{"formula": "cubic diamond (carbon)", "case": "substitutional nitrogen dopant", "xc": "HSE06", "remark": "this method missed its lab check on levels", "zero-phonon line for hole capture in charge state 0 [eV]": 3.45, "Franck-Condon shift d_FC for capture of a hole by a center of charge 0 [eV]": 1.36, "avg. phonon energy (h⁺ capture at q = 0) [meV]": 72, "lower limit of the Huang-Rhys parameter for hole capture at q = 0": 18.9, "classical activation barrier to radiationless hole capture at a centre of charge 0 [eV]": 0.80, "PL peak position for radiative hole capture by the 0 charge state [eV]": 2.09}
{"formula": "GeSi₃", "sg": "P4̄m2", "case": "sodium dopant on a silicon site, ordered alloy, Wyckoff 2g, site coordination 2 Si + 2 Ge, d_avg = 2.38 Å", "xc": "r²SCAN with HSE06 band edges", "remark": "this method missed its lab check on levels", "zero-phonon line (ZPL) for electron capture at q = +1 [eV]": 0.65, "Franck-Condon shift d_FC for capture of an electron by a center of charge +1 [eV]": 0.15, "average phonon energy for electron capture in charge state +1 [meV]": 24, "lower limit of the Huang-Rhys parameter for electron capture at q = +1": 6.3, "classical barrier for nonradiative electron capture in the +1 charge state [eV]": 0.39, "emission linewidth at 300 K for electron capture by the +1 charge state [eV]": 0.22}
{"formula": "HZO", "sg": "P2₁", "case": "yttrium dopant on a zirconium site, alloy with an ordered atomic arrangement", "xc": "r²SCAN with HSE06 band edges + a polaron self-interaction correction", "remark": "a charge may not be stable; this method missed its lab check on levels", "zero-phonon line (ZPL) for electron capture at q = 0 [eV]": 4.94, "Franck-Condon shift d_FC for capture of an electron by a center of charge 0 [eV]": 1.04, "average phonon energy for electron capture in charge state 0 [meV]": 51, "lower limit of the Huang-Rhys parameter for electron capture at q = 0": 20.4, "classical barrier for nonradiative electron capture in the 0 charge state [eV]": 3.68, "emission linewidth at 300 K for electron capture by the 0 charge state [eV]": 0.62}
{"formula": "tetragonal rutile tin dioxide", "case": "rhodium dopant on a tin site", "xc": "HSE06", "zero-phonon line (ZPL) for electron capture at q = +1 [eV]": 1.89, "Franck-Condon shift d_FC for capture of an electron by a center of charge +1 [eV]": 0.63, "average phonon energy for electron capture in charge state +1 [meV]": 79, "lower limit of the Huang-Rhys parameter for electron capture at q = +1": 8.0, "classical barrier for nonradiative electron capture in the +1 charge state [eV]": 0.63, "E_em (radiative e⁻ capture, initial charge +1) [eV]": 1.26}
{"formula": "3R-MoS2", "sg": "R3m", "case": "interstitial Ta", "xc": "HSE06", "remark": "a lower state may be missing; a less sure level; this method missed its lab check on levels", "zero-phonon line (ZPL) for electron capture at q = +3 [eV]": 0.89, "Franck-Condon shift d_FC for capture of an electron by a center of charge +3 [eV]": 0.10, "average phonon energy for electron capture in charge state +3 [meV]": 25, "lower limit of the Huang-Rhys parameter for electron capture at q = +3": 3.8, "classical barrier for nonradiative electron capture in the +3 charge state [eV]": 1.66, "E_em (radiative e⁻ capture, initial charge +3) [eV]": 0.80}
{"formula": "CuAu-ordered AlGaAs₂", "case": "interstitial phosphorus atom, alloy with an ordered atomic arrangement", "xc": "r²SCAN with HSE06 band edges", "remark": "a lower state may be missing; a charge may not be stable", "zero-phonon line (ZPL) for electron capture at q = 0 [eV]": 1.02, "Franck-Condon shift d_FC for capture of an electron by a center of charge 0 [eV]": 0.20, "average phonon energy for electron capture in charge state 0 [meV]": 32, "lower limit of the Huang-Rhys parameter for electron capture at q = 0": 6.4, "classical barrier for nonradiative electron capture in the 0 charge state [eV]": 0.82, "emission linewidth at 300 K for electron capture by the 0 charge state [eV]": 0.26}
{"formula": "2H-molybdenum diselenide", "case": "titanium dopant on a molybdenum site", "xc": "HSE06", "remark": "this method missed its lab check on levels", "zero-phonon line for hole capture in charge state -2 [eV]": 0.75, "Franck-Condon shift d_FC for capture of a hole by a center of charge -2 [eV]": 0.02, "PL peak position for radiative hole capture by the -2 charge state [eV]": 0.73, "emission FWHM at 300 K for hole capture in charge state -2 [eV]": 0.07}
{"formula": "α-AlF3", "sg": "R-3c", "case": "Be on Al's site", "xc": "HSE06", "remark": "a lower state may be missing; not checked against measurements", "zero-phonon line (ZPL) for electron capture at q = 0 [eV]": 8.68, "Franck-Condon shift d_FC for capture of an electron by a center of charge 0 [eV]": 2.85, "average phonon energy for electron capture in charge state 0 [meV]": 69, "lower limit of the Huang-Rhys parameter for electron capture at q = 0": 41.3, "classical barrier for nonradiative electron capture in the 0 charge state [eV]": 2.97, "E_em (radiative e⁻ capture, initial charge 0) [eV]": 5.82}
{"formula": "ferroelectric lithium niobate", "case": "titanium dopant on a niobium site", "xc": "r²SCAN with HSE06 band edges", "remark": "this method missed its lab check on levels", "zero-phonon line (ZPL) for electron capture at q = 0 [eV]": 3.94, "Franck-Condon shift d_FC for capture of an electron by a center of charge 0 [eV]": 1.16, "average phonon energy for electron capture in charge state 0 [meV]": 58, "lower limit of the Huang-Rhys parameter for electron capture at q = 0": 20.0, "classical barrier for nonradiative electron capture in the 0 charge state [eV]": 1.66, "emission linewidth at 300 K for electron capture by the 0 charge state [eV]": 0.68}
{"formula": "Al₇GaN₈", "sg": "Cm", "case": "interstitial carbon atom, alloy with an ordered atomic arrangement", "xc": "DD-RSH-CAM", "remark": "a lower state may be missing; this method missed its lab check on levels", "zero-phonon line (ZPL) for electron capture at q = +2 [eV]": 3.33, "Franck-Condon shift d_FC for capture of an electron by a center of charge +2 [eV]": 1.48, "E_em (radiative e⁻ capture, initial charge +2) [eV]": 1.85, "emission linewidth at 300 K for electron capture by the +2 charge state [eV]": 1.02}
{"formula": "rutile TiO2", "sg": "P42/mnm", "case": "interstitial Mn", "xc": "HSE06", "remark": "a lower state may be missing; this method missed its lab check on levels", "zero-phonon line for hole capture in charge state +3 [eV]": 2.05, "Franck-Condon shift d_FC for capture of a hole by a center of charge +3 [eV]": 1.40, "avg. phonon energy (h⁺ capture at q = +3) [meV]": 67, "lower limit of the Huang-Rhys parameter for hole capture at q = +3": 20.8, "classical activation barrier to radiationless hole capture at a centre of charge +3 [eV]": 0.08}
{"formula": "hexagonal molybdenum disilicide", "case": "interstitial titanium atom", "xc": "r²SCAN with HSE06 band edges", "remark": "an unsure finite-size correction; a lower state may be missing; this method missed its lab check on levels", "zero-phonon line for hole capture in charge state +1 [eV]": 0.28, "Franck-Condon shift d_FC for capture of a hole by a center of charge +1 [eV]": 0.09, "emission FWHM at 300 K for hole capture in charge state +1 [eV]": 0.16}
{"formula": "3C-silicon carbide", "case": "iron dopant on a silicon site", "xc": "DD-RSH-CAM", "remark": "this method missed its lab check on levels", "zero-phonon line (ZPL) for electron capture at q = 0 [eV]": 1.48, "Franck-Condon shift d_FC for capture of an electron by a center of charge 0 [eV]": 0.26, "average phonon energy for electron capture in charge state 0 [meV]": 86, "lower limit of the Huang-Rhys parameter for electron capture at q = 0": 3.1, "classical barrier for nonradiative electron capture in the 0 charge state [eV]": 1.42, "E_em (radiative e⁻ capture, initial charge 0) [eV]": 1.22}
{"formula": "Pb2ZrTiO6", "sg": "R3m", "case": "Cu on Ti's site", "xc": "HSE06", "remark": "this method missed its lab check on levels", "zero-phonon line for hole capture in charge state -3 [eV]": 2.59, "Franck-Condon shift d_FC for capture of a hole by a center of charge -3 [eV]": 1.58, "avg. phonon energy (h⁺ capture at q = -3) [meV]": 34, "classical activation barrier to radiationless hole capture at a centre of charge -3 [eV]": 0.16, "PL peak position for radiative hole capture by the -3 charge state [eV]": 1.01, "emission FWHM at 300 K for hole capture in charge state -3 [eV]": 0.72}
{"formula": "cubic SrTiO3", "sg": "Pm-3m", "case": "Ni on Ti's site", "xc": "r²SCAN with HSE06 band edges", "remark": "this method missed its lab check on levels", "zero-phonon line (ZPL) for electron capture at q = 0 [eV]": 1.84, "Franck-Condon shift d_FC for capture of an electron by a center of charge 0 [eV]": 0.93, "average phonon energy for electron capture in charge state 0 [meV]": 79, "lower limit of the Huang-Rhys parameter for electron capture at q = 0": 11.8, "classical barrier for nonradiative electron capture in the 0 charge state [eV]": 0.22, "emission linewidth at 300 K for electron capture by the 0 charge state [eV]": 0.67}
{"formula": "ferroelectric LiTaO3", "sg": "R3c", "case": "Na on Ta's site", "xc": "r²SCAN with HSE06 band edges", "zero-phonon line (ZPL) for electron capture at q = -1 [eV]": 3.76, "Franck-Condon shift d_FC for capture of an electron by a center of charge -1 [eV]": 2.32, "emission linewidth at 300 K for electron capture by the -1 charge state [eV]": 1.00}
{"formula": "cubic zinc telluride", "case": "zirconium dopant on a zinc site", "xc": "HSE06", "zero-phonon line for hole capture in charge state 0 [eV]": 1.37, "Franck-Condon shift d_FC for capture of a hole by a center of charge 0 [eV]": 0.31, "PL peak position for radiative hole capture by the 0 charge state [eV]": 1.06, "emission FWHM at 300 K for hole capture in charge state 0 [eV]": 0.30}
{"formula": "sphalerite zinc selenide", "case": "zirconium dopant on a zinc site", "xc": "HSE06", "zero-phonon line for hole capture in charge state +1 [eV]": 1.30, "Franck-Condon shift d_FC for capture of a hole by a center of charge +1 [eV]": 0.34, "avg. phonon energy (h⁺ capture at q = +1) [meV]": 25, "lower limit of the Huang-Rhys parameter for hole capture at q = +1": 13.4, "classical activation barrier to radiationless hole capture at a centre of charge +1 [eV]": 0.70, "PL peak position for radiative hole capture by the +1 charge state [eV]": 0.97}
{"formula": "zinc-blende gallium arsenide", "sg": "F4̄3m", "case": "interstitial carbon atom", "xc": "HSE06", "remark": "a lower state may be missing; this method missed its lab check on levels", "zero-phonon line (ZPL) for electron capture at q = +1 [eV]": 0.80, "Franck-Condon shift d_FC for capture of an electron by a center of charge +1 [eV]": 0.77}
{"formula": "zinc-blende boron phosphide", "case": "iron dopant on a boron site", "xc": "HSE06", "remark": "this method missed its lab check on levels", "zero-phonon line (ZPL) for electron capture at q = +1 [eV]": 1.39}
{"formula": "alpha-silicon nitride", "sg": "P31c", "case": "iridium dopant on a silicon site, Wyckoff position 6c, coordinated by 4 N at an average distance of 1.74 Å", "xc": "HSE06", "zero-phonon line for hole capture in charge state -1 [eV]": 3.20, "Franck-Condon shift d_FC for capture of a hole by a center of charge -1 [eV]": 0.81, "avg. phonon energy (h⁺ capture at q = -1) [meV]": 86, "lower limit of the Huang-Rhys parameter for hole capture at q = -1": 9.4, "classical activation barrier to radiationless hole capture at a centre of charge -1 [eV]": 1.79, "PL peak position for radiative hole capture by the -1 charge state [eV]": 2.40}
{"formula": "monoclinic hafnium oxide", "sg": "P2₁/c", "case": "nitrogen dopant on an oxygen site, Wyckoff 4e, neighbour shell 3 × Hf + 1 × O, d_avg = 2.19 Å", "xc": "HSE06", "remark": "not checked against measurements", "zero-phonon line (ZPL) for electron capture at q = 0 [eV]": 3.54, "Franck-Condon shift d_FC for capture of an electron by a center of charge 0 [eV]": 1.30, "average phonon energy for electron capture in charge state 0 [meV]": 50, "lower limit of the Huang-Rhys parameter for electron capture at q = 0": 25.8, "classical barrier for nonradiative electron capture in the 0 charge state [eV]": 0.96, "E_em (radiative e⁻ capture, initial charge 0) [eV]": 2.24}
{"formula": "Ta3N5", "sg": "Cmcm", "case": "interstitial Cu", "xc": "r²SCAN with HSE06 band edges", "remark": "a lower state may be missing", "zero-phonon line (ZPL) for electron capture at q = +2 [eV]": 1.70, "Franck-Condon shift d_FC for capture of an electron by a center of charge +2 [eV]": 0.46, "average phonon energy for electron capture in charge state +2 [meV]": 59, "lower limit of the Huang-Rhys parameter for electron capture at q = +2": 7.7, "classical barrier for nonradiative electron capture in the +2 charge state [eV]": 0.84, "emission linewidth at 300 K for electron capture by the +2 charge state [eV]": 0.43}
{"formula": "zinc-blende GeSi", "case": "gadolinium dopant on a silicon site", "xc": "DD-RSH-CAM", "remark": "not converged with the cell's size; a charge may not be stable; this method missed its lab check on levels", "zero-phonon line (ZPL) for electron capture at q = 0 [eV]": 0.62, "Franck-Condon shift d_FC for capture of an electron by a center of charge 0 [eV]": 0.31, "average phonon energy for electron capture in charge state 0 [meV]": 17, "lower limit of the Huang-Rhys parameter for electron capture at q = 0": 17.6, "classical barrier for nonradiative electron capture in the 0 charge state [eV]": 0.08, "E_em (radiative e⁻ capture, initial charge 0) [eV]": 0.31}
{"formula": "1T-HfS2", "sg": "P-3m1", "case": "Ta on Hf's site", "xc": "r²SCAN+rVV10 with HSE06 band edges + a polaron self-interaction correction", "remark": "a charge may not be stable; this method missed its lab check on levels", "zero-phonon line for hole capture in charge state 0 [eV]": 1.39, "Franck-Condon shift d_FC for capture of a hole by a center of charge 0 [eV]": 0.28, "avg. phonon energy (h⁺ capture at q = 0) [meV]": 32, "lower limit of the Huang-Rhys parameter for hole capture at q = 0": 8.6, "classical activation barrier to radiationless hole capture at a centre of charge 0 [eV]": 1.10, "emission FWHM at 300 K for hole capture in charge state 0 [eV]": 0.30}
{"formula": "BN", "sg": "F-43m", "case": "Si on N's site", "xc": "DD-RSH-CAM", "remark": "this method missed its lab check on levels", "zero-phonon line (ZPL) for electron capture at q = 0 [eV]": 3.28, "Franck-Condon shift d_FC for capture of an electron by a center of charge 0 [eV]": 0.71, "average phonon energy for electron capture in charge state 0 [meV]": 137, "lower limit of the Huang-Rhys parameter for electron capture at q = 0": 5.2, "classical barrier for nonradiative electron capture in the 0 charge state [eV]": 2.29, "E_em (radiative e⁻ capture, initial charge 0) [eV]": 2.56}
{"formula": "zeta-niobium pentoxide", "case": "tin dopant on a niobium site", "xc": "DD-RSH-CAM", "remark": "this method missed its lab check on levels", "zero-phonon line (ZPL) for electron capture at q = 0 [eV]": 3.09, "Franck-Condon shift d_FC for capture of an electron by a center of charge 0 [eV]": 1.68, "average phonon energy for electron capture in charge state 0 [meV]": 50, "lower limit of the Huang-Rhys parameter for electron capture at q = 0": 33.7, "classical barrier for nonradiative electron capture in the 0 charge state [eV]": 0.29, "E_em (radiative e⁻ capture, initial charge 0) [eV]": 1.41}
{"formula": "ceria (CeO2)", "sg": "Fm-3m", "case": "Mg on Ce's site", "xc": "r²SCAN with HSE06 band edges", "zero-phonon line (ZPL) for electron capture at q = +1 [eV]": 2.44, "Franck-Condon shift d_FC for capture of an electron by a center of charge +1 [eV]": 0.78, "average phonon energy for electron capture in charge state +1 [meV]": 72, "lower limit of the Huang-Rhys parameter for electron capture at q = +1": 10.8, "classical barrier for nonradiative electron capture in the +1 charge state [eV]": 0.88, "emission linewidth at 300 K for electron capture by the +1 charge state [eV]": 0.60}
{"formula": "zinc-blende gallium phosphide", "sg": "F4̄3m", "case": "fluorine dopant on a phosphorus site", "xc": "r²SCAN with HSE06 band edges", "zero-phonon line (ZPL) for electron capture at q = +2 [eV]": 1.42, "Franck-Condon shift d_FC for capture of an electron by a center of charge +2 [eV]": 0.32, "average phonon energy for electron capture in charge state +2 [meV]": 20, "lower limit of the Huang-Rhys parameter for electron capture at q = +2": 15.8, "classical barrier for nonradiative electron capture in the +2 charge state [eV]": 0.96, "emission linewidth at 300 K for electron capture by the +2 charge state [eV]": 0.31}
{"formula": "rhombohedral Bi2Te3", "sg": "R-3m", "case": "C on Te's site, on the 6c site with 3 Bi + 2 Te neighbours at a mean 3.36 Å", "xc": "DD-RSH-CAM", "remark": "may be too deep; this method missed its lab check on levels", "zero-phonon line (ZPL) for electron capture at q = -1 [eV]": 0.41, "Franck-Condon shift d_FC for capture of an electron by a center of charge -1 [eV]": 0.34, "average phonon energy for electron capture in charge state -1 [meV]": 13, "lower limit of the Huang-Rhys parameter for electron capture at q = -1": 26.3, "classical barrier for nonradiative electron capture in the -1 charge state [eV]": 0.00}
{"formula": "wurtzite zinc oxide", "sg": "P6₃mc", "case": "lithium dopant on a zinc site", "xc": "DD-RSH-CAM", "remark": "a lower state may be missing; this method missed its lab check on levels", "zero-phonon line (ZPL) for electron capture at q = 0 [eV]": 2.56, "Franck-Condon shift d_FC for capture of an electron by a center of charge 0 [eV]": 1.35, "average phonon energy for electron capture in charge state 0 [meV]": 44, "lower limit of the Huang-Rhys parameter for electron capture at q = 0": 30.9, "classical barrier for nonradiative electron capture in the 0 charge state [eV]": 0.27, "E_em (radiative e⁻ capture, initial charge 0) [eV]": 1.21}
{"formula": "rock-salt magnesium oxide", "case": "cobalt dopant on a magnesium site", "xc": "r²SCAN with HSE06 band edges", "remark": "this method missed its lab check on levels", "zero-phonon line for hole capture in charge state -1 [eV]": 4.84, "Franck-Condon shift d_FC for capture of a hole by a center of charge -1 [eV]": 1.14, "avg. phonon energy (h⁺ capture at q = -1) [meV]": 75, "lower limit of the Huang-Rhys parameter for hole capture at q = -1": 15.2, "classical activation barrier to radiationless hole capture at a centre of charge -1 [eV]": 2.99, "emission FWHM at 300 K for hole capture in charge state -1 [eV]": 0.73}